Computed values

We ran ωB97M-V//r2SCAN+rVV10 with a CCSD(T) cluster correction on the etch step (*O)SiF3 + HF(g) + iPrOH(g) → *OH + CH3(CH(CH3)(OH))(g) + SiF4(g) (HF breaking the last Si-O back bond, with iPrOH as the proton's relay; once the site has reacted with 1 HF) on α-quartz SiO2(0001) with 9.7 Q2 silanols (OH groups) per nm² (in-plane supercell area: 1.44 nm2) (remark: r2SCAN+rVV10 missed its lab check on barriers) and found that its activation barrier (from the adsorbed state) is 1.31 eV, its transition-state energy (relative to the separated reactants) is -0.02 eV, its reverse barrier (from the adsorbed products) is 0.81 eV and its overall barrier (largest rise from any state to a later one, desorption included) is 1.31 eV.